Simulation summary

r²SCAN+rVV10 predicts that BaH2S2 (space group Cmc21) has a net moment of 0.00 μB/atom.

anisotropic Eliashberg theory in PBEsol gives AcTh₂ (space group #139) a superconducting temperature by anisotropic Eliashberg theory of 6.0 K.

Boltzmann equation in PET-MAD, on a structure that the potential relaxed and DFT didn't predicts that Rb₄MgI₃Br₃ (space group #161) (temperature: 300) has a mean width of the phonons, as a share of their frequency, at 300 K by the Boltzmann equation in a learned potential of 8.9 %.

DFT-HSE06 gives LiBe₂GaS₄ (space group #82) a calculated least direct gap of 4.11 eV.

r²SCAN+rVV10 predicts that Ca₂PdH₄ (space group #139) has an energy of formation of -0.51 eV/atom.

DFT-r2SCAN gives PbLaAlS₄ (space group #4) a volume of 26.4 Å³/atom.

DFT-r2SCAN predicts that Nb2SbH2Te3 (space group Pm) has a volume of 21.3 Å³/atom.

r²SCAN+rVV10 predicts that copper ditelluride (CuTe₂) (space group #58) has a density of 7.18 g/cm³, an energy above competing phases of 24 meV/atom, a cohesive energy of 3.07 eV/atom and a states at Fermi level of 0.50 per eV per atom.